Calculated properties

crystal, system, functional, remark, result
ALD surface step MoBr4* + Zn* → MoBr3* + ZnBr* on Mo(110) with 14.3 nm⁻² of preadsorbed Zn, 1.12 nm² surface supercell, harmonic transition-state theory on optB88-vdW//rev-vdW-DF2, "the same calculation in rev-vdW-DF2 missed its lab check on clean surfaces' barriers; the barrier may be too low, as DFT didn't follow the whole path; DFT didn't follow the whole path; may be too fast, as any rise to the separated fragments isn't counted", "log10 of the forward rate constant in s⁻¹ (200 °C, per site at unit coverages) 10.9; log10 of the forward rate constant in s⁻¹ (300 °C, per site at unit coverages) 11.2; log10 of the forward rate constant in s⁻¹ (400 °C, per site at unit coverages) 11.5"
reaction CCHC* → CHC* + C* on Ru(0001) precovered with 3.9 CN per nm², 1.02 nm² surface supercell, harmonic transition-state theory on optB88-vdW//rev-vdW-DF2, "the same calculation in rev-vdW-DF2 missed its lab check on clean surfaces' barriers; the layer rearranges into a higher form than its reference, and a lower one may exist", log10 of the forward rate constant in s⁻¹ (200 °C) 1.8; log10 of the forward rate constant in s⁻¹ (300 °C) 3.9; log10 of the forward rate constant in s⁻¹ (400 °C) 5.3
the reaction IrF2* + H* → IrF* + HF* on Ir(211) precovered with 3.7 N per nm², 1.09 nm² cell, harmonic transition-state theory on optB88-vdW//rev-vdW-DF2, the same calculation in rev-vdW-DF2 missed its lab check on clean surfaces' barriers; an adsorbed state may be short-lived, "log10 of the forward rate constant in s⁻¹ (200 °C, per site at unit coverages) 11.5; log10 of the forward rate constant in s⁻¹ (300 °C, per site at unit coverages) 11.7; log10 of the forward rate constant in s⁻¹ (400 °C, per site at unit coverages) 11.9"
the reaction CHCOH* → COH* + CH* on Rh(111), -, harmonic transition-state theory on r²SCAN+rVV10//rev-vdW-DF2, "the same calculation in rev-vdW-DF2 missed its lab check on barriers; no saddle, as the path falls straight to the products; the slab's lower magnetic state isn't used", "log10 of the forward rate constant in s⁻¹ (200 °C) 8.8; log10 of the forward rate constant in s⁻¹ (300 °C) 9.4; log10 of the forward rate constant in s⁻¹ (400 °C) 9.9; log10 of the backward rate constant in s⁻¹ (300 °C, per site at unit coverages) 2.5; log10 of the reaction probability per collision from the gas (300 °C) 0.0"